Computed values

We ran HSE06 on AgSbP2Se6 (R-3) and found that its Eg^HSE06 is 1.83 eV.
We ran HSE06 on Na3SbSe3 (P213) and found that its Eg^HSE06 is 2.75 eV.
When Lu2Zr3O9 (P1) is calculated with HSE06, the Eg^HSE06 is 5.65 eV.
When Rb2ZrPdAs2 (P-4m2) is calculated with HSE06, the Eg^HSE06 is 0.65 eV.
We ran HSE06 on K3BP2 (C2/c) and found that its Eg^HSE06 is 2.41 eV.
When Cs2CrCl6 (Fm-3m) is calculated with HSE06, the Eg^HSE06 is 1.41 eV.